Calculations on the (001) facet of ZrSi₂ in Cmcm (3.7 Å film) with PBEsol yield a density of states within about 0.2 eV of the Fermi level of 0.544 states/eV per atom.

Calculations on the (100) facet of RuCuAl₄ in P4/nmm (6.2 Å film) with WC yield a density of states within about 0.2 eV of the Fermi level of 0.497 states/eV per atom.

With rVV10, we obtain for a freestanding sheet of PdTa₂S₅Se in Cm (2 layers) (remark: doubtful: the k-mesh, or the interpolation on it, may be too coarse) a density of states within about 0.2 eV of the Fermi level of 0.146 states/eV per atom.

With PBEsol, we obtain for the (100) facet of LuNi₂B₂C in I4/mmm (8.7 Å film) a density of states within about 0.2 eV of the Fermi level of 0.571 states/eV per atom.

With PBE, we obtain for SnSi₂CGe₂ in Imm2 a density of states within about 0.2 eV of the Fermi level of 0.230 states/eV per atom.

Calculations on TiRhCoAl in P4mm with PBEsol yield a density of states within about 0.2 eV of the Fermi level of 0.628 states/eV per atom and a mean Fermi velocity of 2.689 10⁵ m/s.

Calculations on the (110) surface of Hf2MnCo in P4/mmm (8.8 Å film) with LDA (remark: doubtful) yield a density of states within about 0.2 eV of the Fermi level of 1.249 states/eV per atom.

With LDA, we obtain for the (001) facet of B20 CrSi (9.1 Å film) (remark: doubtful) a density of states within about 0.2 eV of the Fermi level of 1.024 states/eV per atom.